DFT results

According to r2SCAN, Sc-doped wurtzite AlN with Sc on 33.3% of cation sites ((0001) film at -1% biaxial strain, one quasi-random Al32Sc16N48 cell, lowest unconstrained path found for polarization reversal in 48 formula units) (remark: not checked against measurements) has a switching barrier of 63.1 meV per formula unit.
According to r2SCAN, polar orthorhombic (Pca21) ZrO2 with Gd on 6.25% of the cation sites and compensating vacancies on 1.56% of the O sites ((001) film at 0% biaxial strain, one quasi-random Zr30Gd2O63 cell, uniform polarization reversal through the tetragonal structure) (remark: not checked against measurements) has a switching barrier of 27.7 meV per formula unit, an energy of the reversed state relative to the start, with the dopants left in place of 15.7 meV per formula unit and a spontaneous polarization (half the charge switched along c) of 46.0 μC/cm².
At the HSE06 on r2SCAN+rVV10 geometries level, Gd-doped wurtzite AlN with Gd on 16.7% of cation sites ((0001) film at +2% biaxial strain, one quasi-random Al40Gd8N48 cell, lowest unconstrained path found for polarization reversal in 48 formula units) (remark: not checked against measurements) shows a switching barrier of 56.6 meV per formula unit.
According to r2SCAN, polar orthorhombic ZrO2 (space group Pca2_1) with 3.12% of the cations replaced by Gd and 1.56% of the anions replaced by F (stress-free, one quasi-random Zr31GdO63F cell, uniform polarization reversal with oxygen crossing the cation planes, through Pbcm) (remark: not checked against measurements) has a switching barrier of 139.4 meV per formula unit, an energy of the reversed state relative to the start, with the dopants left in place of -0.1 meV per formula unit and a spontaneous polarization (half the charge switched along c) of 66.9 μC/cm².
According to PBEsol, wurtzite GaN with Y on 33.3% of the cation sites ((0001) film at -1% biaxial strain, one quasi-random Ga32Y16N48 cell, lowest unconstrained path found for polarization reversal in 48 formula units) (remark: not checked against measurements) has a switching barrier of 49.7 meV per formula unit.
According to LDA, polar orthorhombic (Pca21) Hf0.5Zr0.5O2 with Sc on 12.5% of the cation sites and Ta on 12.5% of the cation sites (stress-free, one quasi-random Hf12Zr12Sc4Ta4O64 cell, uniform polarization reversal with the polar and spacer layers swapping roles) (remark: not checked against measurements; another path to the same state is lower) has a switching barrier of 121.1 meV per formula unit.
According to r2SCAN+rVV10, HfO2 (Pca2₁) doped with Zr at 50% of the cation sublattice (stress-free, one quasi-random Hf16Zr16O64 cell, lowest unconstrained path found for polarization reversal in 32 formula units) (remark: not checked against measurements) has a switching barrier of 56.8 meV per formula unit.
At the PBEsol level, oxygen-deficient wurtzite ZnO (6.25% of O sites vacant, no charge compensation) (stress-free, Zn48O45 cell, uniform polarization reversal through the layered hexagonal structure) (remark: not checked against measurements) shows a switching barrier of 133.1 meV per formula unit, an energy of the reversed state relative to the start, with the dopants left in place of 0.0 meV per formula unit and a spontaneous polarization (half the charge switched along c) of 87.1 μC/cm².
At the LDA level, polar orthorhombic (space group No. 29) ZrO2 co-substituted with Al (3.12% of cation sites) and Y (3.12% of cation sites) plus compensating O-site vacancies (1.56% of O sites) (stress-free, one quasi-random Zr30AlYO63 cell, uniform polarization reversal through the tetragonal structure) (remark: not checked against measurements) shows a switching barrier of 22.4 meV per formula unit, an energy of the reversed state relative to the start, with the dopants left in place of 7.5 meV per formula unit and a spontaneous polarization (half the charge switched along c) of 49.5 μC/cm².
According to r2SCAN+rVV10, Pca2₁ Hf0.5Zr0.5O2 with Ga on 3.12% and Ta on 3.12% of the cation sites (stress-free, one quasi-random Hf15Zr15GaTaO64 cell, uniform polarization reversal with oxygen crossing the cation planes, through Pbcm) (remark: not checked against measurements) has a switching barrier of 144.5 meV per formula unit, an energy of the reversed state relative to the start, with the dopants left in place of -0.4 meV per formula unit and a spontaneous polarization (half the charge switched along c) of 69.9 μC/cm².
At the r2SCAN level, polar orthorhombic (Pca21) HfO2 ((011) film at -3% biaxial strain, lowest unconstrained path found for polarization reversal in 32 formula units) (remark: not checked against measurements; the path passes a structure below both polar states) shows a switching barrier of 17.5 meV per formula unit.
According to HSE06 on r2SCAN+rVV10 geometries, polar orthorhombic (Pca21) Hf0.5Zr0.5O2 ((001) film at 0% biaxial strain, one quasi-random Hf16Zr16O64 cell, uniform polarization reversal with oxygen crossing the cation planes, through Pbcm) (remark: not checked against measurements) has a switching barrier of 183.8 meV per formula unit.
According to LDA, polar orthorhombic (Pca21) HfO2 with In on 6.25% of the cation sites and Ta on 6.25% of the cation sites (stress-free, one quasi-random Hf28In2Ta2O64 cell, uniform polarization reversal with oxygen crossing the cation planes, through Pbcm) (remark: not checked against measurements) has a switching barrier of 160.0 meV per formula unit, an energy of the reversed state relative to the start, with the dopants left in place of 0.6 meV per formula unit and a spontaneous polarization (half the charge switched along c) of 67.7 μC/cm².
According to HSE06 on r2SCAN+rVV10 geometries, polar orthorhombic (Pca21) ZrO2 with Y on 6.25% of the cation sites and compensating vacancies on 1.56% of the O sites ((001) film at +1% biaxial strain, one quasi-random Zr30Y2O63 cell, uniform polarization reversal with the polar and spacer layers swapping roles) (remark: not checked against measurements) has a switching barrier of 29.6 meV per formula unit.
At the PBEsol level, orthorhombic HfO2 (Pca21, No. 29) with 6.25% of its cations replaced by Al, one (001) cation plane being filled before the adjacent one is started, and 1.56% of its O sites left vacant to balance the charge (stress-free, Hf30Al2O63 cell, lowest unconstrained path found for polarization reversal in 32 formula units) (remark: not checked against measurements) shows a switching barrier of 51.1 meV per formula unit.
According to r2SCAN, polar orthorhombic ZrO2 (space group Pca2_1) with 6.25% of the cations replaced by Ga and 3.12% of the anions replaced by F (stress-free, one quasi-random Zr30Ga2O62F2 cell, lowest unconstrained path found for polarization reversal in 32 formula units) (remark: not checked against measurements; its saddle is one of uniform reversal) has a switching barrier of 31.6 meV per formula unit.
At the r2SCAN+rVV10 level, polar orthorhombic (Pca21) HfO2 with Y on 12.5% of the cation sites and Nb on 12.5% of the cation sites (stress-free, one quasi-random Hf24Y4Nb4O64 cell, lowest unconstrained path found for polarization reversal in 32 formula units) (remark: not checked against measurements) shows a switching barrier of 35.9 meV per formula unit.
According to PBEsol, Ga-doped wurtzite Al0.67Sc0.33N with Ga on 16.7% of cation sites (stress-free, one quasi-random Al24Sc16Ga8N48 cell, lowest unconstrained path found for polarization reversal in 48 formula units) (remark: not checked against measurements) has a switching barrier of 66.4 meV per formula unit.
At the r2SCAN+rVV10 level, Mg-Zr co-doped wurtzite AlN with 16.7% Mg and 16.7% Zr on the cation sites (stress-free, one quasi-random Al32Mg8Zr8N48 cell, lowest unconstrained path found for polarization reversal in 48 formula units) (remark: not checked against measurements) shows a switching barrier of 59.7 meV per formula unit.
According to HSE06 on r2SCAN+rVV10 geometries, Pca2₁ ZrO2 with Y on 12.5% and Nb on 12.5% of the cation sites (stress-free, one quasi-random Zr24Y4Nb4O64 cell, lowest unconstrained path found for polarization reversal in 32 formula units) (remark: not checked against measurements) has a switching barrier of 8.1 meV per formula unit.
According to r2SCAN, lanthanum-doped Hf0.5Zr0.5O2 in the polar Pca2_1 phase, La on 6.25% of cation sites with compensating V_O on 1.56% of O sites ((111) film at -3% biaxial strain, one quasi-random Hf15Zr15La2O63 cell, uniform polarization reversal with the polar and spacer layers swapping roles) (remark: not checked against measurements) has a switching barrier of 38.0 meV per formula unit, an energy of the reversed state relative to the start, with the dopants left in place of 35.2 meV per formula unit and a spontaneous polarization (half the charge switched along c) of 44.9 μC/cm².
At the PBEsol level, non-centrosymmetric orthorhombic ZrO2 (Pca2_1) with a cation-site La fraction of 12.5%, a compensating O-site vacancy fraction of 3.12% and the dopants filling neighbouring cation sheets one at a time perpendicular to the a direction (stress-free, Zr28La4O62 cell, uniform polarization reversal with oxygen crossing the cation planes, through Pbcm) (remark: not checked against measurements; a more distorted form of the stress-free polar phase is lower; includes an atom's hop to another site) shows a switching barrier of 165.7 meV per formula unit, an energy of the reversed state relative to the start, with the dopants left in place of 33.0 meV per formula unit and a spontaneous polarization (half the charge switched along c) of 69.2 μC/cm².
At the r2SCAN+rVV10 level, polar orthorhombic (Pca21) ZrO2 with Y on 6.25% of the cation sites, Sc on 6.25% of the cation sites and compensating vacancies on 3.12% of the O sites (stress-free, one quasi-random Zr28Y2Sc2O62 cell, uniform polarization reversal with oxygen crossing the cation planes, through Pbcm) (remark: not checked against measurements; a more distorted form of the stress-free polar phase is lower) shows a switching barrier of 141.9 meV per formula unit, an energy of the reversed state relative to the start, with the dopants left in place of -2.1 meV per formula unit and a spontaneous polarization (half the charge switched along c) of 70.4 μC/cm².
At the HSE06 on r2SCAN+rVV10 geometries level, iron-doped Hf0.5Zr0.5O2 in the polar Pca2_1 phase, Fe on 18.8% of cation sites with compensating V_O on 4.69% of O sites (stress-free, one quasi-random Hf13Zr13Fe6O61 cell, uniform polarization reversal through the tetragonal structure) (remark: not checked against measurements; an electronic state is unsure; the tetragonal structure is no minimum here, so the path may pass by others) shows a switching barrier of 33.4 meV per formula unit.
According to r2SCAN, polar orthorhombic (Pca21) HfO2 with Te on 12.5% of the cation sites (stress-free, one quasi-random Hf28Te4O64 cell, uniform polarization reversal through the tetragonal structure) (remark: not checked against measurements; the tetragonal structure is distorted) has a switching barrier of 108.9 meV per formula unit, an energy of the reversed state relative to the start, with the dopants left in place of 1.3 meV per formula unit and a spontaneous polarization (half the charge switched along c) of 41.8 μC/cm².
According to r2SCAN, Ca-Zr co-doped wurtzite AlN with 4.17% Ca and 4.17% Zr on the cation sites (stress-free, one quasi-random Al44Ca2Zr2N48 cell, lowest unconstrained path found for polarization reversal in 48 formula units) (remark: not checked against measurements) has a switching barrier of 77.8 meV per formula unit.
According to r2SCAN+rVV10, polar orthorhombic (space group No. 29) HfO2 co-substituted with Gd (6.25% of cation sites) and Ti (3.12% of cation sites) plus compensating O-site vacancies (1.56% of O sites) (stress-free, one quasi-random Hf29Gd2TiO63 cell, uniform polarization reversal with oxygen crossing the cation planes, through Pbcm) (remark: not checked against measurements) has a switching barrier of 152.9 meV per formula unit, an energy of the reversed state relative to the start, with the dopants left in place of 8.4 meV per formula unit and a spontaneous polarization (half the charge switched along c) of 68.0 μC/cm².
According to PBEsol, Mg-Zr co-doped wurtzite GaN with 4.17% Mg and 4.17% Zr on the cation sites (stress-free, one quasi-random Ga44Mg2Zr2N48 cell, lowest unconstrained path found for polarization reversal in 48 formula units) (remark: not checked against measurements) has a switching barrier of 107.0 meV per formula unit.
At the LDA level, Mg-doped wurtzite ZnO with Mg on 50% of cation sites ((0001) film at +1% biaxial strain, one quasi-random Zn24Mg24O48 cell, lowest unconstrained path found for polarization reversal in 48 formula units) (remark: not checked against measurements) shows a switching barrier of 53.7 meV per formula unit.
At the r2SCAN+rVV10 level, polar orthorhombic (Pca21) HfO2 with Y on 12.5% of the cation sites, Ge on 6.25% of the cation sites and compensating vacancies on 3.12% of the O sites (stress-free, one quasi-random Hf26Y4Ge2O62 cell, uniform polarization reversal with the polar and spacer layers swapping roles) (remark: not checked against measurements) shows a switching barrier of 40.7 meV per formula unit, an energy of the reversed state relative to the start, with the dopants left in place of 15.4 meV per formula unit and a spontaneous polarization (half the charge switched along c) of 41.2 μC/cm².
At the LDA level, Sc-doped wurtzite AlN with Sc on 16.7% of cation sites ((0001) film at -2% biaxial strain, one quasi-random Al40Sc8N48 cell, lowest unconstrained path found for polarization reversal in 48 formula units) (remark: not checked against measurements) shows a switching barrier of 89.9 meV per formula unit.
At the r2SCAN level, polar orthorhombic (space group No. 29) HfO2 co-substituted with Gd (6.25% of cation sites) and Sc (6.25% of cation sites) plus compensating O-site vacancies (3.12% of O sites) (stress-free, one quasi-random Hf28Gd2Sc2O62 cell, uniform polarization reversal with the polar and spacer layers swapping roles) (remark: not checked against measurements) shows a switching barrier of 47.7 meV per formula unit, an energy of the reversed state relative to the start, with the dopants left in place of 15.8 meV per formula unit and a spontaneous polarization (half the charge switched along c) of 43.6 μC/cm².